First-principles data

formula & symmetry & case & method & remark & Voronoi spin population of the atom [electrons] \\
\hline
4H-carborundum & - & Au_Si defect, 4H polytype, charge +1, spin 1, on the hexagonal site of Si, about Cs symmetry, nucleus: Si with 4 C at 1.86 to 1.89 Å, 3.78 Å from the atom with the most spin, mean of 2 alike & PBEsol on HSE06 geometries & the ground state is unsure & 0.015 \\
baddeleyite-type hafnium(IV) oxide & - & nearest-neighbor Lu_Hf–Ti_Hf pair, charge +2, spin 3/2, about C1 symmetry, nucleus: Hf with 7 O at 2.03 to 2.29 Å, 2.29 Å from the atom with the most spin & r2SCAN on HSE06 geometries & - & -0.021 \\
diamond cubic elemental silicon & - & nearest-neighbor Ge_Si–Te_Si pair, charge +1, spin 1/2, about C3v symmetry, nucleus: Si with 4 Si at 2.35 to 2.36 Å, 8.17 Å from the atom with the most spin, mean of 6 alike & r2SCAN on HSE06 geometries & probably depends on the cell's size; sensitive to the k-mesh & 0.005 \\
HfZrO4 & Pc & Ta on Hf's site next to Y on Zr's site, polar orthorhombic phase, Hf and Zr in alternate (001) planes, charge +1, spin 1/2, about C1 symmetry, nucleus: Ta with 7 O at 1.92 to 2.26 Å, part of the defect, 4.84 Å from the atom with the most spin & DD-PBE0 on HSE06 geometries & a lower, rearranged state exists & 0.000 \\